Computed values

GdSb (I4/mmm)
functional: r²SCAN
density of states within about 0.4 eV of the Fermi level: 0.126 states/eV per atom
largest spin moment on one atom: 6.803 μB

SnReS3Se (P3m1), +1.5% biaxial strain in the (0001) plane, other dimensions held
functional: PBE+D3(BJ)
density of states within about 0.4 eV of the Fermi level: 0.394 states/eV per atom
energy relative to the unstrained cell: 5.924 meV/atom
mean in-plane stress, positive in tension: 3.057 GPa

orthorhombic NbW₃Se₈ (Pmm2, orthorhombic)
functional: LAK
density of states within about 0.4 eV of the Fermi level: 0.229 states/eV per atom

monoclinic HfNbV₂O₈ (P2, monoclinic)
functional: PBE
density of states within about 0.4 eV of the Fermi level: 0.442 states/eV per atom
spin polarisation near the Fermi level: 98.24 %
largest spin moment on one atom: 1.225 μB

Sn4SSe4Te3 (Pm)
functional: rVV10
density of states within about 0.4 eV of the Fermi level: 0.406 states/eV per atom

orthorhombic TaW₃S₈ (Pmm2, orthorhombic), ε_biax = -1% in the (010) plane
functional: GFN1-xTB (tight binding)
density of states within about 0.4 eV of the Fermi level: 0.282 states/eV per atom
energy relative to the unstrained cell: 2.347 meV/atom
mean in-plane stress, positive in tension: -2.350 GPa

tetragonal Ba₂LaAg₃O₆ (P4/mmm, tetragonal)
functional: r²SCAN+rVV10
remark: doubtful
density of states within about 0.4 eV of the Fermi level: 0.110 states/eV per atom

monoclinic Ti₃NbO₈ (P2/m, monoclinic)
functional: r²SCAN+SOC
remark: doubtful
density of states within about 0.4 eV of the Fermi level: 0.334 states/eV per atom

orthorhombic MnFe₂Ni₉ (Cmmm, orthorhombic), ε_biax = -0.8% in the (001) plane
functional: BLYP
density of states within about 0.4 eV of the Fermi level: 0.763 states/eV per atom
spin polarisation near the Fermi level: -38.92 %
largest spin moment on one atom: 3.108 μB

tetragonal Ti₂WAl₉ (P4/mmm, tetragonal), ε_[001] = -0.8%, uniaxial
functional: PBEsol
density of states within about 0.4 eV of the Fermi level: 0.604 states/eV per atom

monoclinic W₂GeSi₃ (C2/m, monoclinic), [100] axis strained by +1.5%, remaining dimensions unchanged
functional: PBE
density of states within about 0.4 eV of the Fermi level: 0.171 states/eV per atom

YCr5Fe7 (Imm2), +2% biaxial strain in the (001) plane, other dimensions held
functional: rSCAN
remark: doubtful
density of states within about 0.4 eV of the Fermi level: 0.813 states/eV per atom
spin polarisation near the Fermi level: -0.55 %
largest spin moment on one atom: 2.627 μB